In2SiSeS2 [P-1] by r²SCAN+rVV10 => E_exf 23.4 meV Å⁻², E_exf 102 meV/atom, monolayer E_vac − E_VBM 5.29 eV, χ (monolayer) 2.93 eV
potassium sodium tin phosphide (K3Na2SnP3) [Cmce], C substituting for P, site 8f at 0 0.2 0.41 by hybrid DFT (HSE06) => E(+2/+1) - E_VBM 0.09 eV, E_CBM - E(+2/+1) 1.74 eV, E(+1/0) - E_VBM 0.43 eV, E_CBM - E(+1/0) 1.39 eV, E(0/-1) - E_VBM 1.24 eV, E_CBM - E(0/-1) 0.58 eV
zincospiroffite (Zn2Te3O8), Te self-interstitial by r²SCAN with HSE06 band edges (remark: further charges may be stable) => E(+4/+2) - E_VBM 1.64 eV, E_CBM - E(+4/+2) 3.11 eV, E(+2/0) - E_VBM 2.23 eV, E_CBM - E(+2/0) 2.52 eV, E(0/-1) - E_VBM 3.10 eV, E_CBM - E(0/-1) 1.65 eV
Sr2Ca(BO3)2 [R-3m], N substituting for O, in the growth that favours it most by r²SCAN with HSE06 band edges (remark: The perfect crystal gains by a distortion that a defect or a carrier set off in another calculation, so it is probably unstable at 0 K, and these numbers are for the undistorted form) => formation energy at the VBM for charge state +1 1.88 eV, formation energy at the VBM for charge state 0 2.22 eV, formation energy at the VBM for charge state -1 4.67 eV
rutile-type tantalum(IV) oxide(001) surface, outermost layer a half layer of TaO2, subsurface TaO2 by DFT (r2SCAN) => γ_surf 1.42 J/m^2
Mg2SnSiP4(101) surface [I-4], outermost layer a half layer of P, subsurface Mg, P and Sn, from the bulk band edges by hybrid DFT (HSE06) => electron affinity (EA) 2.97 eV
MgSe2O5 [Pbcn], interstitial H by r²SCAN with HSE06 band edges => E(+1/0) - E_VBM 2.29 eV, E_CBM - E(+1/0) 2.10 eV
M-yttrium orthoniobate(110) surface, outermost layer YO, subsurface O by DFT (r2SCAN) => γ_surf 1.25 J/m^2
barium platinum phosphide (BaPt2P) [I41/amd], (116) surface, outermost layer a half layer of Pt, subsurface BaPtP by r²SCAN+rVV10 => γ_surf 0.97 J/m^2
cubic thulium sesquioxide(201) surface, outermost layer O (out of TmO2), subsurface Tm, TmO (out of TmO2) and 2 O, from the bulk band edges by DFT (r2SCAN) (remark: 4f levels left out) => ionisation energy 5.33 eV
Ca0.75Y0.25Mo6S8 [R-3], random mixed crystal by DFT (r2SCAN) => E_form -1.04 eV atom⁻¹
CsBeAsO4 [Pna21], (010) surface, ending in O over Cs, O and Be, from the bulk band edges by hybrid DFT (HSE06) => electron affinity (EA) 0.61 eV
β-bismuth sesquioxide, F substituting for O, site 8e at 0.18 0.21 0.55 by DD-RSH-CAM => E(+1/0) - E_VBM 3.27 eV, E_CBM - E(+1/0) 0.00 eV
lanthanum aluminium oxide(121) surface [Imma], outermost layer 2 O, subsurface O by DFT (r2SCAN) => γ_surf 1.57 J/m^2
barium silver scandium selenide (BaAgScSe3) [P21/m], antisite Ba on the Sc sublattice by hybrid DFT (HSE06) => E(0/-1) - E_VBM 0.03 eV, E_CBM - E(0/-1) 1.39 eV
titanium molybdenum nitride (Ti5MoN6) [C2/m], dilute Sc impurity by DFT (r2SCAN) (remark: it replaces Mo) => solution energy at the solubility limit -0.26 eV, ΔV 2.4 Å³ per solute atom